DFT results

crystal, system, method, remark, result
amorphous indium zinc oxide with an atomic In:Zn ratio of 1:5, "Zn atom (neighbours O at 1.98, 1.98 and 2.05 Å; H at 1.74 Å; nearest metal Zn at 2.89 Å; 1.74 Å from the defect) at an O vacancy holding one H (charge -1; as H on metal; the missing O was bonded to 1 In and 3 Zn; nearest metals Zn at 1.9 Å, Zn at 2.0 Å, Zn at 2.1 Å, In at 2.6 Å and Zn at 3.1 Å)", r2SCAN, "such values missed their lab check; a learned potential made the glass; metals trap two of the electrons, and in HSE06 such forms are almost never as stable as charge +1; the sign means little, as η is near 1", ⁶⁷Zn quadrupole coupling constant (C_Q) -11.3 MHz; quadrupolar asymmetry parameter ηQ 0.91
amorphous Ga-Zn oxide (Ga:Zn = 1:5), "Zn atom (bonded to 3 O and 1 H; to 4 O without the defect; 1.92 Å from the defect) at an O vacancy holding one H (charge +1; as H on metal; the missing O was bonded to 1 Ga and 2 Zn; nearest metals Ga at 1.7 Å, Zn at 1.9 Å, Zn at 2.1 Å, Ga at 3.2 Å and Zn at 3.2 Å)", LAK on r²SCAN geometries, such values missed their lab check; a learned potential made the glass, ⁶⁷Zn quadrupole coupling constant (C_Q) 34.4 MHz
amorphous indium zinc oxide with an atomic In:Zn ratio of 1:2, "Zn atom (bonded to 4 O; 2.52 Å from the defect) at an O vacancy (charge +2; the missing O was bonded to 2 In and 2 Zn; nearest metals In at 2.4 Å, Zn at 2.5 Å, Zn at 2.7 Å, In at 2.8 Å and Zn at 2.9 Å)", HSE06 on r²SCAN geometries, "such values missed their lab check; a learned potential made the glass; includes a lasting rearrangement of the glass; the sign means little, as η is near 1", ⁶⁷Zn quadrupole coupling constant (C_Q) -28.7 MHz
amorphous Ga-Zn oxide (Ga:Zn = 1:2), "Zn atom (bonded to 4 O; 3.85 Å from the defect) at an O vacancy (charge +2; the missing O was bonded to 1 Ga and 2 Zn; nearest metals Zn at 2.1 Å, Zn at 2.1 Å, Ga at 2.5 Å, Zn at 2.9 Å and Zn at 3.3 Å)", r2SCAN, such values missed their lab check; a learned potential made the glass; includes a lasting rearrangement of the glass, ⁶⁷Zn quadrupole coupling constant (C_Q) 25.7 MHz; quadrupolar asymmetry parameter ηQ 0.28
amorphous Ga-Zn oxide (Ga:Zn = 1:1), "Zn atom (bonded to 4 O; 3.36 Å from the defect) at an O vacancy (charge +2; the missing O was bonded to 3 Ga; nearest metals Ga at 1.8 Å, Ga at 1.8 Å, Ga at 2.3 Å, Zn at 3.3 Å and Zn at 3.4 Å)", r2SCAN, such values missed their lab check; a learned potential made the glass; includes a lasting rearrangement of the glass, ⁶⁷Zn quadrupole coupling constant (C_Q) 21.1 MHz; quadrupolar asymmetry parameter ηQ 0.72
"In-Ga-Zn oxide (amorphous, 1:3:6 metal atomic ratio)", "Zn atom (bonded to 5 O; 3.51 Å from the defect) at an O vacancy holding one H (charge -1; as H on metal; the missing O was bonded to 1 Ga and 2 Zn; nearest metals Ga at 1.8 Å, Zn at 1.9 Å, Zn at 2.5 Å, Ga at 2.9 Å and Zn at 3.4 Å)", r2SCAN, "such values missed their lab check; a learned potential made the glass; it may ionize in a larger cell; metals trap two of the electrons, and in HSE06 such forms are almost never as stable as charge +1", ⁶⁷Zn quadrupole coupling constant (C_Q) 17.5 MHz; quadrupolar asymmetry parameter ηQ 0.62
amorphous In-Zn oxide (In:Zn = 1:3), "Zn atom (bonded to 4 O at 2.01 to 2.11 Å), defect-free, quenched sample 5", r2SCAN, such values missed their lab check; a learned potential made the glass, ⁶⁷Zn quadrupole coupling constant (C_Q) -11.4 MHz; quadrupolar asymmetry parameter ηQ 0.29
amorphous indium zinc oxide with an atomic In:Zn ratio of 1:1, "Zn atom (bonded to 4 O; 3.64 Å from the defect) at an O vacancy holding one H (charge -1; as H on metal; the missing O was bonded to 1 In and 2 Zn; nearest metals Zn at 1.7 Å, Zn at 1.9 Å, In at 2.1 Å, Zn at 3.3 Å and Zn at 3.5 Å)", HSE06 on r²SCAN geometries, "such values missed their lab check; a learned potential made the glass; it may ionize in a larger cell; metals trap two of the electrons, and in HSE06 such forms are almost never as stable as charge +1; the sign means little, as η is near 1", ⁶⁷Zn quadrupole coupling constant (C_Q) -21.1 MHz
"In-Ga-Zn oxide (amorphous, 2:1:3 metal atomic ratio)", "Zn atom (bonded to 4 O; 3.47 Å from the defect) at interstitial H (charge -1; as a hydroxyl; nearest metals Zn at 2.5 Å, Ga at 2.7 Å, Zn at 2.7 Å, In at 2.9 Å and In at 2.9 Å)", HSE06 on r²SCAN geometries, "such values missed their lab check; a learned potential made the glass; it may ionize in a larger cell; metals trap two of the electrons, and in HSE06 such forms are almost never as stable as charge +1; includes a lasting rearrangement of the glass", ⁶⁷Zn quadrupole coupling constant (C_Q) 29.6 MHz
"In-Ga-Zn oxide (amorphous, 1:1:4 metal atomic ratio)", "Zn atom (bonded to 4 O; 3.60 Å from the defect) at an O vacancy with one H 2.9 Å away (charge -1; as H on metal; the missing O was bonded to 4 Zn; the metals nearest to the vacant site are Zn at 1.1 Å, Zn at 1.6 Å, Zn at 2.2 Å, Zn at 3.2 Å and Zn at 3.3 Å)", r2SCAN, "such values missed their lab check; a learned potential made the glass; metals trap two of the electrons, and in HSE06 such forms are almost never as stable as charge +1; includes a lasting rearrangement of the glass; the sign means little, as η is near 1", ⁶⁷Zn quadrupole coupling constant (C_Q) 27.7 MHz; quadrupolar asymmetry parameter ηQ 0.95